HSE06 run on H_i defect in amorphous In-Si oxide, cation ratio In:Si = 5:1, number of atoms: 155, sample index: 4 (remark: a learned potential made the glass; the activation energy is too high, to judge by measurements on In-Ga-Zn oxides) finished: minimax barrier for long-range diffusion starting at the lowest-energy site, charge state +1 = 1.36 eV
HSE06 (relaxed in HSE06) run on H interstitial in 1:1:1 (In:Sn:Zn) amorphous In-Sn-Zn oxide, number of atoms: 150, sample index: 3 (remark: a learned potential made the glass; the activation energy is too high, to judge by measurements on In-Ga-Zn oxides) finished: minimax barrier for long-range diffusion starting at the lowest-energy site, charge state +1 = 1.08 eV